Computed values

Within HSE06 hybrid DFT, a substitutional Zn impurity at the Ge site (next to 1 Ge, 4 Hf and 4 Ta) in monoclinic Hf2Ta3Ge4 (space group P21/c) (1-in-16 replacement) is found to have a density of states within about 0.4 eV of the Fermi energy of 0.243 states/eV per atom. Within HSE06+D3(BJ), 1T-titanium diselenide is found to have a density of states within about 0.4 eV of the Fermi energy of 0.166 states/eV per atom. Mn substituting for Ta (site 1 of 2) in 6R-TaS2 (space group R3m) (1 in 8) was studied in r²SCAN+rVV10, where its density of states within about 0.4 eV of the Fermi energy equals 0.456 states/eV per atom and its max. atomic spin moment ms equals 3.775 μB. A substitutional Si impurity at the C site in trigonal Nb3Mo3CN5 (space group P3m1) (1-in-4 replacement) was studied in HSE06 hybrid DFT, where its density of states within about 0.4 eV of the Fermi energy equals 0.327 states/eV per atom.